Crystal & Case & Theory & Remark & IR intensity per cell with the field normal to the surface [km/mol] \\
\hline
alpha-cristobalite SiO$_{2}$ (101) surface carrying 4.9 × 10¹⁴ single silanols/cm² & band of the O-H stretch of weakly hydrogen-bonded OH bonded to Si (the 2nd highest in wavenumber of 3 such; one mode per cell) at the reacting site after the step O-H* + HfI4 → O-HfI3* + HI, slab model with a cell area of 1.6 nm² & rev-vdW-DF2 & not checked against measurements; the product may have lower forms & 130 \\